compound & symmetry & method & atomic volume [Å³/atom] \\
\hline
ordered Ta$_{0.75}$Nb$_{2.25}$Cr & Pm$\bar{3}$m & PET-OMat-S (machine-learned potential) & 16.7 \\
L12 TiAl$_{3}$ & Pm$\bar{3}$m & r2SCAN meta-GGA & 15.5 \\
RbTl$_{2}$NbSe$_{4}$ & I$\bar{4}$2m & DFT-LDA & 29.3 \\
CuTaNbSb$_{3}$ & I2$_{1}$2$_{1}$2$_{1}$ & PET-OMAD-S (machine-learned potential) & 19.3 \\